Calculated properties

Q: What does BEEF-vdW give for a film with its surfaces parallel to the (100) planes of Al<sub>2</sub>Ba<sub>3</sub>GeSi (roughly 11 angstroms thick, using the ordered phase's crystallographic axes, outermost aluminum atoms replaced by cadmium)?
A: The WF is 3.17 eV.

Task: estimate the r2SCAN+D3(BJ)-ATM result for AuPtCa<sub>2</sub>(0 1 0) surface (Amm2, No. 38) (thickness t = 3.9 Å).
Answer: WF 2.66 eV

Task: estimate the r²SCAN result for Pt<sub>3</sub>Co(1 1 1) surface (Pm-3m, No. 221) (thickness t = 4.4 Å).
Answer: WF 5.38 eV

Q: What does mBEEF give for GaMn<sub>2</sub>W(1 1 0) surface (Fm-3m, No. 225) (thickness t = 8.3 Å) (remark: doubtful)?
A: The WF is 4.83 eV.